Computed values

When Mn₂Co₂₁B₆ in Fm3̄m, No. 225 is calculated with HSE06, the density of states within about 0.4 eV of the Fermi level is 0.314 states/eV per atom, the spin polarisation near the Fermi level is -39.62 % and the largest spin moment on one atom is 3.937 μB.
We ran WC on La₃Ti₄O₁₂ in Amm2, No. 38 and found that its density of states within about 0.4 eV of the Fermi level is 0.243 states/eV per atom.
When a neutral Cl vacancy in BeCu2Cl4 in I-42m (35-atom cell, from the pure elements) is calculated with r²SCAN+D4 (remark: doubtful: it includes the strain energy of another functional's geometry), the formation energy is 4.25 eV.
When the delafossite ScCuO₂ (112̄0) surface in R3̄m, No. 166 (8.0 Å film) is calculated with r2SCAN, the electron affinity is 1.68 eV.
We ran PBEsol on Nb₃W₃Al₂ in R32, No. 155 and found that its formation energy is -0.12 eV per atom.
When SrAs₃ in C2/m, No. 12 is calculated with OFR2, the density of states within about 0.4 eV of the Fermi level is 0.112 states/eV per atom.
We ran BEEF-vdW on RbKAg₂Cl₆ in P1̄, No. 2 and found that its shear modulus (Hill average) is 4.87 GPa, its Young's modulus (Hill average) is 13.02 GPa, its Poisson's ratio (Hill average) is 0.336, its longitudinal speed of sound in a polycrystal is 2.635 km/s, its transverse speed of sound in a polycrystal is 1.310 km/s and its elastic Debye temperature is 137.4 K.
When Ni₂Cu in C2/c, No. 15 is calculated with r2SCAN, the lattice constant a is 7.428 Å, the lattice constant b is 4.301 Å, the lattice constant c is 4.709 Å, the density is 9.270 g/cm³, the mean distance to the nearest neighbour is 2.455 Å and the β of the conventional cell is 120.5 °.
We ran HSE06 on Nb₆C₃N in R3, No. 146 and found that its density of states within about 0.4 eV of the Fermi level is 0.364 states/eV per atom.
When CsRbMgCrH₆ in P3m1, No. 156 is calculated with PBEsol (remark: doubtful: two programs disagree under PBEsol), the largest spin moment on one atom is 1.498 μB.
When a neutral tantalum monovacancy in HfTa₂C₂ in Immm, No. 71 (35-atom cell) is calculated with r2SCAN, the mean outward shift of the defect site's first shell of neighbours is 0.058 Å and the largest shift of a host atom is 0.101 Å.
When Cd substituting for Ag in AgCuIn2Te4 in I-42m (1 in 4) is calculated with vdW-DF3-opt2, the computed gap between filled and empty levels is 0.000 eV.